DFT results

v2-sregTM run on Co3PtCu3 (Imm2) finished: electronic density of states near the Fermi level (within about 0.2 eV) = 0.784 states/eV per atom, spin polarization around the Fermi energy = -58.22 %, maximum site-projected spin moment = 1.781 μB
r2SCAN meta-GGA run on LaPtGa2 (#65), biaxial ε∥ = -3%, (010) plane finished: electronic density of states near the Fermi level (within about 0.2 eV) = 0.482 states/eV per atom, strain energy Es = 24.95 meV per atom, average in-plane normal stress (+ tensile, − compressive) = -6.331 GPa
TM run on In4NAs3 (P3m1) finished: electronic density of states near the Fermi level (within about 0.2 eV) = 0.092 states/eV per atom
r2SCAN meta-GGA run on Ag (#223) finished: electronic density of states near the Fermi level (within about 0.2 eV) = 0.265 states/eV per atom
DFT (PBEsol) run on Pd3Al5 (#47), at the lattice parameters of Ag3Al5 finished: electronic density of states near the Fermi level (within about 0.2 eV) = 0.375 states/eV per atom
AM05 run on Co4Ga3Pb (R-3m) finished: electronic density of states near the Fermi level (within about 0.2 eV) = 0.689 states/eV per atom
r2SCAN meta-GGA run on AgPtCuAl5 (#99), -1.5% uniaxial strain parallel to [001] finished: electronic density of states near the Fermi level (within about 0.2 eV) = 0.281 states/eV per atom, strain energy Es = 1.421 meV per atom, uniaxial stress (tension positive) = -1.922 GPa
DFT (PBEsol) run on Pt2ZnSn4 (R-3m), on the lattice of Pt2AuSn4 finished: electronic density of states near the Fermi level (within about 0.2 eV) = 0.342 states/eV per atom
r2SCAN meta-GGA run on rock-salt YTe (#225) finished: electronic density of states near the Fermi level (within about 0.2 eV) = 0.569 states/eV per atom, avg. Fermi velocity vF = 8.007 10⁵ m/s, VRH shear modulus G = 25.92 GPa, Young's modulus E in the Hill approximation = 68.83 GPa, c11 = 165.8 GPa, c12 = 16.91 GPa
DFT (PBEsol) run on RuCo2Ni (#8), under an applied pressure of 4 GPa finished: electronic density of states near the Fermi level (within about 0.2 eV) = 1.463 states/eV per atom, avg. Fermi velocity vF = 2.423 10⁵ m/s, spin polarization around the Fermi energy = -6.67 %, maximum site-projected spin moment = 1.187 μB
vdW-DF3-opt2 run on Sr2ZrNbO6 (#225) finished: electronic density of states near the Fermi level (within about 0.2 eV) = 0.211 states/eV per atom
HSE06 hybrid DFT run on Nb5Co (#65) finished: electronic density of states near the Fermi level (within about 0.2 eV) = 0.699 states/eV per atom
r2SCAN+SOC run on Ta3Ti2W3 (Immm), -1.6% uniaxial strain along [001] finished: electronic density of states near the Fermi level (within about 0.2 eV) = 1.000 states/eV per atom
AM05 run on Ca3RhCu (#11), biaxial ε∥ = -0.8%, (100) plane (remark: doubtful) finished: electronic density of states near the Fermi level (within about 0.2 eV) = 0.367 states/eV per atom
OFR2 run on ThCr2Si2-type NpCo2Si2 (remark: not the ground state) finished: electronic density of states near the Fermi level (within about 0.2 eV) = 0.923 states/eV per atom, spin polarization around the Fermi energy = 45.76 %, maximum site-projected spin moment = 3.291 μB
r2SCAN meta-GGA run on PtNi4Zn (#65), without spin polarization finished: electronic density of states near the Fermi level (within about 0.2 eV) = 1.512 states/eV per atom
OFR2 run on WInOCl4 (C2/m) (remark: doubtful: the average over energy may be far from the value at the Fermi level itself, and can even change the other way) finished: electronic density of states near the Fermi level (within about 0.2 eV) = 0.778 states/eV per atom
DFT-LDA run on Sr4Pd3Sn (#25), at the lattice parameters of Sr4Ag3Sn finished: electronic density of states near the Fermi level (within about 0.2 eV) = 0.543 states/eV per atom
HSE06 hybrid DFT run on Gd2AgZn (#123) finished: electronic density of states near the Fermi level (within about 0.2 eV) = 0.554 states/eV per atom, spin polarization around the Fermi energy = 14.32 %, maximum site-projected spin moment = 7.347 μB
r2SCAN meta-GGA run on ZrCu3S4 (#215), biaxial ε∥ = -1%, (001) plane finished: electronic density of states near the Fermi level (within about 0.2 eV) = 1.006 states/eV per atom, strain energy Es = 1.307 meV per atom, average in-plane normal stress (+ tensile, − compressive) = -0.916 GPa
DFT (PBEsol) run on PtNi3Ge4 (#6), +4.5% uniaxial strain parallel to [010] finished: electronic density of states near the Fermi level (within about 0.2 eV) = 0.327 states/eV per atom, strain energy Es = 8.966 meV per atom, uniaxial stress (tension positive) = 4.617 GPa
rev-vdW-DF2 run on CoNiCu3Al5 (#99) finished: electronic density of states near the Fermi level (within about 0.2 eV) = 0.272 states/eV per atom, spin polarization around the Fermi energy = -11.02 %, maximum site-projected spin moment = 0.542 μB
HSE06 hybrid DFT run on NbIr (P4/mmm) finished: electronic density of states near the Fermi level (within about 0.2 eV) = 0.584 states/eV per atom, avg. Fermi velocity vF = 8.457 10⁵ m/s
SCAN run on TaPt2Ni (#139) finished: electronic density of states near the Fermi level (within about 0.2 eV) = 0.410 states/eV per atom, avg. Fermi velocity vF = 5.047 10⁵ m/s